DFT results

- Pd2Cu10AuZn3Sb2 [I4/mmm]: DFT (r2SCAN) magnetic moment 0.00 μB/atom
- SrPd7BrF15 [R3, No. 146]: r2SCAN0 (remark: the magnetic order is undecided) magnetic moment 0.08 μB/atom
- ReN2H [Pmn21]: r2SCAN+rVV10 volume 9.0 Å³/atom
- Pd6In2B [Fm-3m, No. 225]: DFT (r2SCAN) volume 15.1 Å³/atom
- K5AgO2S [P4/mmm, No. 123]: hybrid DFT (HSE06) calculated band gap 2.93 eV
- chalcopyrite BeGeAs2: the study of doping limits (r2SCAN, against HSE06's band edges) n-type doping limit below the conduction-band bottom 0.14 eV, p-type doping limit above the valence-band top -0.46 eV, lower doping limit -0.46 eV
- Tl2TiO3 [Pnma, No. 62]: DFT (r2SCAN) bulk modulus 26 GPa
- CaBi2O4 [C2/c, No. 15]: hybrid DFT (HSE06) calculated least direct gap 3.92 eV, density 6.78 g/cm³, energy above competing phases -23 meV/atom
- CrZr2V2O12 [Pbcn, No. 60]: DFT (r2SCAN) formation energy -2.77 eV/atom
- MgBe2(PO4)2 [P-3, No. 147]: PBE0 magnetic moment 0.00 μB/atom
- Bi2ZnO4 [Pnma, No. 62]: r2SCAN+rVV10 density 8.28 g/cm³, energy above competing phases 98 meV/atom, cohesive energy 3.90 eV/atom
- GeSb6 [R-3m]: r2SCAN+rVV10 magnetic moment 0.00 μB/atom
- Sc5O6 [C2/m, No. 12]: DFT (r2SCAN) shear modulus 106 GPa, Young's modulus 262 GPa
- Ti7N8 [Fmm2, No. 42]: DFT (r2SCAN) magnetic moment 0.00 μB/atom
- HgTiTeO6 [Pna21, No. 33]: DFT (r2SCAN) volume 12.2 Å³/atom
- ScMgV2Al3 [P-6m2, No. 187]: DFT (r2SCAN) largest atomic moment 1.86 μB, magnetisation 0.00 T, size of the spin polarisation at Fermi level 0.00 %, lead of parallel spins over the best other order -192.7 meV per magnetic atom
- Sr29La2O32 [Cmmm, No. 65]: DFT (r2SCAN) volume 17.5 Å³/atom
- VW2Ga2B4 [Immm]: DFT (r2SCAN) (remark: the magnetic order is undecided) magnetic moment 0.00 μB/atom
- YbHf7O6N6 [Pa-3]: hybrid DFT (HSE06) calculated least direct gap 0.94 eV
- α-tin monoxide [P4/nmm, No. 129]: r2SCAN+rVV10 density 6.52 g/cm³, energy above competing phases 39 meV/atom, cohesive energy 4.58 eV/atom [lab value: density 6.446 g/cm³ (tetragonal, 273 K), cohesive energy 833 kJ/mol (heats of formation)]
- L12 Fe3Pt [Pm-3m, No. 221], (111) surface plane: DFT (r2SCAN) work function 4.87 eV
- delafossite CuRhO2 [R-3m, No. 166]: DFT (r2SCAN) bulk modulus 184 GPa
- GdAg8CuHg14B8Se32 [P-4, No. 81]: r2SCAN+rVV10 (remark: the magnetic order is undecided) largest atomic moment 7.00 μB, magnetisation 0.05 T, lead of parallel spins over the best other order 0.0 meV per magnetic atom
- La7Cu6RhO21 [R-3, No. 148]: DFT (r2SCAN) shear modulus 65 GPa, Young's modulus 173 GPa
- ordered In0.5Ga0.5N [P-4m2, No. 115], (101) surface plane: DFT (r2SCAN) (remark: may be polar) surface energy 1.86 J/m2
- Hf11N12 [R-3m, No. 166]: DFT (r2SCAN) density 13.06 g/cm³, energy above competing phases 121 meV/atom, cohesive energy 7.39 eV/atom, states at Fermi level 0.30 per eV per atom
- Re3B4 [P63/mmc, No. 194], (10-11) surface plane: DFT (r2SCAN) surface energy 3.57 J/m2
- AgCuZnSiTe4 [I-4, No. 82]: hybrid DFT (HSE06) formation energy -0.29 eV/atom
- La2WO6 [C2/c]: hybrid DFT (HSE06) calculated least direct gap 4.48 eV
- Lu15In4HfN20H [R3m, No. 160]: DFT (r2SCAN) formation energy -1.56 eV/atom
- NiIrGa3 [P3m1]: DFT (r2SCAN) magnetic moment 0.00 μB/atom
- Tb2OSeF2 [P63/m, No. 176]: hybrid DFT (HSE06) (remark: 4f levels left out) calculated least direct gap 3.83 eV